With ωB97M-V/SMD//B3LYP-D4, we obtain for aqueous-phase Si–N bond cleavage by H2O in the silicon nitride model cluster Si(OH)3-NHSiF3 (neat H₂O, associative path, 3 added explicit H₂O) (remark: this method missed its lab check) an electronic energy of the reactant complex relative to the separated reactants of -43.4 kJ/mol, an electronic energy of the first transition state relative to the separated reactants (Si-O forms and 2 H transfers) of 20.6 kJ/mol, an electronic energy of the intermediate relative to the separated reactants (adduct) of 14.6 kJ/mol, an electronic energy of the second transition state relative to the separated reactants (Si-N breaks and H transfer) of 25.5 kJ/mol and an electronic energy of the product complex relative to the separated reactants of -65.5 kJ/mol.
With binary-encounter-Bethe (BEB) theory on Hartree-Fock orbitals with an ωB97M-V threshold, we obtain for gaseous TiCl3(OH) (name: trichloro(hydroxo)titanium) (remark: not checked against measurements; Hartree-Fock's electronic state may differ from DFT's) a peak total electron-impact ionization cross section of 13.3 Å² and an electron energy at the peak of the ionization cross section of 77 eV.
Calculations on an N atom (bonded to 3 C; one of 2 alike) of intact adsorbed 1,3-dimethylimidazol-2-ylidene on dehydrated amorphous SiO2 with strained, exposed Si sites and 1.4 free OH/nm² (coverage 0.69 × 10¹⁴ cm⁻²) with HSE06 ΔSCF on r2SCAN+rVV10 geometries (remark: its lab check passed, but had no case like this; one small patch, and a learned potential made the glass; the surface is metastable, as it has a lower form) yield a core-level N 1s binding energy (from the vacuum level of the adsorbate-free surface, calibrated to one measured line) of 407.58 eV.
Calculations on the (H(i)–N(i)) defect complex in monoclinic HfO2 (P21/c) (q = +1, S = 1/2, approximately C1 symmetry) with r2SCAN on HSE06 geometries (remark: this charge is never the stable one) yield a net spin on all the H atoms of 0.03 electrons, a net spin on all the Hf atoms of 0.00 electrons, a net spin on all the N atoms of 0.61 electrons and a net spin on all the O atoms of 0.35 electrons.
With ωB97M-V//ωB97X-D3(BJ), we obtain for the gas-phase dissociation Zr(OMe)3(SMe) → Zr(OMe)3 + SMe (remark: not checked against measurements) a bond dissociation energy at 0 K of 3.63 eV.
With PBE0-D3(BJ) on r2SCAN+rVV10 geometries, we obtain for one He atom in Si30C10O55H30 supercell representing OSG (SiCOH) with 1 terminal methyl per 3 Si (remark: not checked against measurements; the glass is a bond-switching model) a solution energy at the lowest site (from the free gas, negative if bound, median over 5 cells) of -0.05 eV.
With ωB97M-V//r2SCAN+rVV10, we obtain for the etch step F2(g) → F (on a further Si) + F (on the site's own Si and its neighbour Si), with the surface's Si-Si parted (the first reaction of F2 near the Si-H end group's bond of (*Si)2(*SiH)SiH) on silicon (100)-(2×1) with a single hydrogen on each dimer atom (A = 1.18 nm² per surface cell) (remark: not checked against measurements) a reaction energy (from the separated reactants to the product) of -6.06 eV.
Calculations on an O atom (neighbours Zn at 1.93 Å (which has 4 O), In at 2.05 Å (4 O), In at 2.21 Å (5 O), In at 2.59 Å (5 O); 3.42 Å from the defect) at an O vacancy holding one H (charge +1; as H on metal; the missing O was bonded to 2 In and 1 Ga; nearest metals In at 2.1 Å, In at 2.2 Å, Ga at 2.9 Å, Zn at 3.8 Å and Zn at 4.1 Å) in amorphous InGaZnO4 of low density (5.53 g/cm³) with HSE06 ΔSCF on r2SCAN geometries (remark: not checked against measurements; a learned potential made the glass; without the cell's charged background, about 0.2 eV higher per unit of positive charge) yield a core-level O 1s binding-energy shift (relative to its element's mean in the defect-free film) of -0.36 eV.
With ωB97M-V/SMD//B3LYP-D4, we obtain for the fourth transition state in the aqueous cleavage of the Si-O bond of Si(OSiH3)2F-OSiH3 (a cluster model of SiO2) by water (3 further explicit waters, in pure water, associative path; at this point: Si-O breaks) a Si-O Wiberg bond order (bond to the leaving group) of 0.19, an intrinsic atomic orbital charge on the central Si of 1.96 e and an intrinsic atomic orbital charge on the leaving O of -0.87 e.
With r2SCAN, we obtain for S substituting for Co at the coincidence interface of Si-terminated CoSi2(111) with Ta-terminated WC-type TaN(0001) (one solute atom per 0.86 nm², matched at 7:12 surface cells, rotated by 10.9°, TaN strained by -2.2% and -2.2%) (remark: not checked against measurements; an idealized interface, with no sites tried inside the TaN; the conductor would break within itself first) a free-surface segregation energy from a substitutional site in bulk CoSi2 (negative if bound) (solute on the CoSi2 fracture surface) of -2.32 eV.
With transition-state theory on optB88-vdW//r2SCAN+rVV10, we obtain for the reaction N-H* + GeH4 → N-GeH3* + H2 on amorphous Si2N2O substrate exposing 1.7 NH2, 3.4 OH and 3.4 NH sites per square nanometer (1.18 nm² supercell, gas pressure 10 Pa) (remark: r2SCAN+rVV10 missed its lab check on sticking probabilities; its edge-sharing tetrahedra may be unusually reactive; one patch of a glass that a learned potential made; the slab has a lower form; with estimated vibrations) a log10 of the rate constant of the reaction from the adsorbed state in s⁻¹ (250 °C) of -5.6.
With LDA, we obtain for rutile-phase TiO2 containing 1 La in place of Ti and 1 Cl in place of O per 8 formula units (lowest-energy atomic arrangement found, Imm2 after optimization at zero stress, referred to ideal rutile axes a ≤ b) (remark: the same calculation in PBEsol on the r2SCAN+rVV10 structure missed its lab check) an optical permittivity along a of 5.90, an optical permittivity along b of 5.90 and an optical permittivity along c of 6.64.
With LAK + Boltzmann transport with a constant relaxation time, we obtain for Heusler Cu2HfAl (r²SCAN geometry) (remark: the same calculation in r2SCAN missed its lab check on Hall coefficients for a constant mean free path) an ordinary weak-field Hall coefficient at 295 K (negative if electron-like) of -2.14 ×10⁻¹⁰ m³/C.
Calculations on oxygen vacancy in 2:1:3 amorphous In-Ga-Zn oxide (In:Ga:Zn cation ratio) (simulation cell of 162 atoms, sample ID 3, Fermi level at the conduction band bottom, energies vs. ½O2) with HSE06 (relaxed in HSE06) (remark: a learned potential made the glass; not checked against measurements) yield a formation energy at the most stable site (charge 0) of 2.78 eV.
Calculations on Sb-doped Si3Ge (P-4m2, 6.25% of Ge sites substituted, 7.5×10²⁰ cm⁻³) (ordered alloy supercell, periodic charge-neutral doping, pristine r2SCAN lattice constants, SOC not included) with TASK on r2SCAN geometries (remark: not checked against measurements) yield a number of free electrons per dopant of 1.
With r2SCAN, we obtain for a Ga atom (bonded to 5 O; 3.75 Å from the defect) at an O vacancy (charge +2; the missing O was bonded to 3 In and 1 Zn; nearest metals In at 2.4 Å, In at 2.5 Å, Zn at 2.7 Å, In at 2.9 Å and Zn at 3.1 Å) in amorphous phase of In-Ga-Zn-O with 5:1:6 cation stoichiometry (remark: such values missed their lab check; a learned potential made the glass) a quadrupole coupling C_Q of ⁷¹Ga of -5.8 MHz and a field-gradient asymmetry η of 0.70.
With RPBE//rev-vdW-DF2, we obtain for the decomposition of surface-bound SiCl4 to surface-bound SiCl3 and chlorine adatom on Mo(321) (remark: not checked against measurements) a reaction energy (each species adsorbed separately) of -1.87 eV.
With RPBE//rev-vdW-DF2, we obtain for the ruthenium (10-11) surface with adsorbed NO (lateral cell area: 0.93 nm²) a mean adsorption energy per adsorbate (negative if bound) (1.1 per nm²) of -2.15 eV, a mean adsorption energy per adsorbate (negative if bound) (3.2 per nm²) of -2.17 eV, a mean adsorption energy per adsorbate (negative if bound) (4.3 per nm²) of -2.24 eV, a mean adsorption energy per adsorbate (negative if bound) (7.6 per nm²) of -2.21 eV, a mean adsorption energy per adsorbate (negative if bound) (8.6 per nm²) of -2.17 eV and a mean adsorption energy per adsorbate (negative if bound) (9.7 per nm²) of -2.18 eV.
With RPBE//rev-vdW-DF2, we obtain for the reaction TaCp(CO)4* → Ta(cyclo[CCHCHCHCH])(CO)4* + H* on Si-terminated TaSi2(10-12) (remark: the surface itself rearranges; the reactant is unbound in this method, so this means little) an activation barrier from the adsorbed reactant of 1.11 eV.
Calculations on an O atom (bonded to 4 In; 2.55 Å from the defect) at an O vacancy holding two H (charge 0; as two H on metals; the missing O was bonded to 2 In, 1 Ga and 1 Zn; nearest metals Ga at 2.2 Å, Zn at 2.2 Å, In at 2.2 Å, In at 2.3 Å and In at 3.6 Å) in amorphous phase of In-Ga-Zn-O with 10:1:1 cation stoichiometry with r2SCAN (remark: such values missed their lab check; a learned potential made the glass) yield a quadrupole coupling C_Q of ¹⁷O of 2.07 MHz and a field-gradient asymmetry η of 0.20.
With rev-vdW-DF2, we obtain for the dissociation of adsorbed TiF3 into adsorbed TiF2 and F on the N/Ti-terminated TiN(100) surface a Ti-F distance in the transition state (breaking bond) of 3.37 Å, a magnitude of the transition state's imaginary frequency (rigid slab) of 113 cm-1, a net Bader charge on the adsorbate in the transition state of -0.87 e and a zero-point correction to the forward barrier of -0.01 eV.
With a collision-limit estimate on r2SCAN-D4//PBE0-D3(BJ), we obtain for the gas-phase reaction GaBr3(AsH3) → GaBr3 + AsH3 (remark: not checked against measurements; at the collision or kT/h limit) a log10 of an upper bound on the high-pressure rate constant in s⁻¹ (400 °C) of 13.1.
Calculations on N on O's site in amorphous In-Ga-Zn oxide (In:Ga:Zn = 3:1:2) (at an O site originally bonded to In at 2.08 Å, In at 2.16 Å, In at 2.20 Å, In at 2.28 Å, Fermi level at the conduction band minimum, against ½N2 and ½O2) with HSE06 (remark: a learned potential made the glass; not checked against measurements, and a related check on crystals missed; one site in one model) yield a formation energy (charge +1) of 6.00 eV and a formation energy (charge -1) of 3.77 eV.
With rev-vdW-DF2, we obtain for SiBr3 adsorbed on Si-terminated ZrSi2(021) (axes c < a < b) a net Bader charge on the adsorbate of -0.46 e, a work function change on adsorption (one adsorbate per 0.92 nm²) of -0.09 eV and a highest harmonic wavenumber of the adsorbate of 419 cm-1.